At the GGA-PBE level, the (11-20) surface of Cd4As2S (P3m1) (11.1 Å film) shows an IP of 4.9 eV.
According to SevenNet-0 (machine-learned potential), F substituting for N (next to 4 Hf, 1 Nb and 1 Zr) in Hf2ZrNbN4 (Cmmm) (1 in 16) has a substitution energy E_sub of -0.1 eV.
At the r2SCAN+SOC level, Ga7P4Sb3 (R3) shows a Debye temperature from elastic wave velocities of 352.6 K.
At the DFT-LDA level, the (10-10) facet of trigonal vanadium molybdenum nitride (VMoN2) (No. 164) (9.7 Å film) shows an E_vac − E_F of 4.5 eV.
According to GGA-PBEsol, tetragonal ordered Ba0.5Sr0.5HfO3 (No. 121) has a cell volume per atom of 14 Å³/atom.
At the SCAN level, a (110)-oriented NaCl-type SnSe surface (8.4 Å film) shows a surface formation energy of 0.2 J/m².
At the GGA-PBE level, the neutral V_Mo defect in tetragonal Ti2Mo2CN (No. 119) (30-atom cell) shows an average outward relaxation of the first-neighbor shell around the defect of 0.004 Å and a largest displacement magnitude among host-lattice atoms of 0.091 Å.
At the GGA-PBEsol level, the neutral C_i defect in rock-salt TaC (32-atom cell) shows a density of states within about 0.4 eV of the Fermi energy of 0.293 states/eV per atom.
According to GGA-PBEsol, the neutral V_O defect (next to 2 Fe) in rhombohedral iron scandium oxide (FeScO3) (No. 155) (40-atom cell) has a largest displacement magnitude among host-lattice atoms of 0.153 Å.
At the r2SCAN+SOC level, a neutral H interstitial in La5Sn3 (P63/mcm) (32-atom cell) shows a density of states within about 0.4 eV of the Fermi energy of 0.837 states/eV per atom.
At the WC level, a (111)-oriented vacancy-ordered double perovskite Rb2SnBr6 surface (18.4 Å film) shows a calculated E_g (direct) of 1.324 eV.
According to r²SCAN, the neutral V_Al defect in wurtzite AlP (36-atom cell) (remark: doubtful: the run may have ended in a false, metastable or unconverged electronic or spin state) has an average outward relaxation of the first-neighbor shell around the defect of 0.008 Å and a largest displacement magnitude among host-lattice atoms of 0.093 Å.